Simulation summary

* monoclinic hafnium tantalum titanium selenide HfTaTi₂Se₈ in Cm: r²SCAN+D3(BJ) DOS within ~0.4 eV of E_F 0.376 states/eV per atom
* orthorhombic Ca₂PtAu intermetallic in Amm2, copper dopant on a platinum site, 1 out of 6: r2SCAN DOS within ~0.4 eV of E_F 0.369 states/eV per atom
* La4CuO7 in C2/m, Ba substituting for La (8-fold site), 1 in 12: r2SCAN DOS within ~0.4 eV of E_F 0.056 states/eV per atom
* ScMn2Ga4 in I4/mmm, La substituting for Sc, 1 in 4: r2SCAN DOS within ~0.4 eV of E_F 0.516 states/eV per atom, DOS spin polarization near E_F -15.72 %, total spin moment per cell 21 μ_B, largest on-site spin moment 3.072 μ_B
* tetragonal yttrium copper silicide YCuSi in P4/nmm, indium dopant on a silicon site, 1 out of 8: LDA DOS within ~0.4 eV of E_F 0.435 states/eV per atom
* orthorhombic Mg₄La₂PtCu intermetallic in Amm2, manganese dopant on a copper site, 1 out of 4: r2SCAN DOS within ~0.4 eV of E_F 0.576 states/eV per atom
* orthorhombic LaCu₁₀In intermetallic in Pmmm, neutral copper vacancy (site 3 of 5), 24-atom simulation cell: r2SCAN DOS within ~0.4 eV of E_F 0.392 states/eV per atom
* monoclinic Ag₅Al₃ intermetallic in Cm: HISS DOS within ~0.4 eV of E_F 0.177 states/eV per atom
* B2 AlCo in Pm3̄m: LAK DOS within ~0.4 eV of E_F 0.425 states/eV per atom
* hexagonal HfPdNiAl intermetallic in P6₃mc, neutral nickel vacancy, 32-atom simulation cell: r²SCAN+rVV10 DOS within ~0.4 eV of E_F 0.512 states/eV per atom
* trigonal Zr₃PdCu₂Al₃ intermetallic in P31m, neutral zirconium-on-copper antisite defect, 27-atom simulation cell: rVV10 DOS within ~0.4 eV of E_F 0.637 states/eV per atom
* MgPt5As in P4/mmm, Li substituting for Mg, 1 in 4: rSCAN DOS within ~0.4 eV of E_F 0.461 states/eV per atom